## AlH3 (space group Fd-3m), beryllium substituting for aluminum (Be(Al))
r²SCAN, against HSE06's band edges results
distance of the deepest charge transition level from the closer band edge: 2.15 eV
EC − ED: 2.15 eV
height of the impurity acceptor level above the valence-band edge: 2.15 eV

## NdKTe2 (space group R-3m), antimony substituting for tellurium (Sb(Te))
r²SCAN+rVV10, against HSE06's band edges results
remark: 4f levels left out
distance of the deepest charge transition level from the closer band edge: 0.69 eV
height of the impurity acceptor level above the valence-band edge: 0.69 eV

## BPS4 (space group I222), Be on B's site
r²SCAN+rVV10, against HSE06's band edges results
distance of the deepest charge transition level from the closer band edge: 1.01 eV
dopant acceptor ionisation energy from the valence-band edge: 1.01 eV

## PrRbSe2 (space group R-3m), hydrogen interstitial defect (H(i))
r²SCAN+rVV10, against HSE06's band edges results
remark: 4f levels left out
distance of the deepest charge transition level from the closer band edge: 1.03 eV
EC − ED: 1.03 eV
interstitial hydrogen acceptor energy EA − EV: 1.60 eV

## AgMg2InTe4 (space group Pmn21), interstitial H
r²SCAN, against HSE06's band edges results
distance of the deepest charge transition level from the closer band edge: 0.86 eV
EC − ED: 0.86 eV
defect acceptor level above the valence band edge: 1.16 eV

## Dy4Te3S4 (space group C2/m), interstitial H
r²SCAN, against HSE06's band edges results
remark: 4f levels left out
distance of the deepest charge transition level from the closer band edge: 0.97 eV
EC − ED: 0.97 eV
interstitial hydrogen acceptor energy EA − EV: 1.14 eV

## Cu3PS4 (space group Pmn21), interstitial H
r²SCAN, against HSE06's band edges results
distance of the deepest charge transition level from the closer band edge: 0.84 eV
EC − ED: 1.41 eV
interstitial hydrogen acceptor energy EA − EV: 0.84 eV

## PoO2 (space group Fm-3m), Bi on Po's site
r²SCAN, against HSE06's band edges results
distance of the deepest charge transition level from the closer band edge: 0.59 eV
EC − ED: 1.99 eV
height of the impurity acceptor level above the valence-band edge: 0.59 eV